| Compound | Space group | System | Method | Result | expt. |
|---|---|---|---|---|---|
| CoPt2NiGe4 | Pm | +1.6% uniaxial strain along [100] | vdW-DF-C09 | density of states within about 0.2 eV of the Fermi level 0.358 states/eV per atom; energy relative to the unstrained cell 1.044 meV/atom; uniaxial stress, positive in tension 1.569 GPa | - |
| TiTa2NbN4 | P2/m | - | DFT-LDA | density of states within about 0.2 eV of the Fermi level 0.435 states/eV per atom | - |
| Cd4S2SeTe | Cm | +3% [010] uniaxial strain | HSE06@PBE | calculated smallest direct gap 1.360 eV | - |
| AgVF4 | C2/c | - | PBE+U | net magnetic moment 0.33 μB per atom | - |
| TmGd2Ru | Pnma | - | PBE+U | lattice constant a 7.287 Å; lattice constant b 9.399 Å; lattice constant c 6.302 Å | - |
| In3GaAs4 | P-43m | - | revPBE+D3 | bulk modulus 54 GPa | - |
| ScRuCd2 | Fm-3m | - | r²SCAN+SOC | density of states within about 0.2 eV of the Fermi level 1.067 states/eV per atom; mean Fermi velocity 3.326 10⁵ m/s | - |
| wurtzite GaN | P63mc | -1% uniaxial strain along [0001] | GW (G0W0@PBE) | calculated smallest direct gap 3.166 eV | unstrained GaN (P63mc): band gap 3.4 eV (bulk) |